Simulation summary

- hexagonal NiTiAs (space group P6_3mc): r²SCAN shear modulus of elasticity 68 GPa, E-modulus 176 GPa
- monoclinic PbTl4Se4 (space group P2_1/c): r²SCAN+rVV10 shear modulus of elasticity 10.8 GPa, E-modulus 28.3 GPa
- PdPtCu (space group R3m): r²SCAN shear modulus of elasticity 68 GPa, E-modulus 183 GPa
- orthorhombic WTa2B4 (space group Immm): GGA-PBE shear modulus of elasticity 194 GPa, E-modulus 480 GPa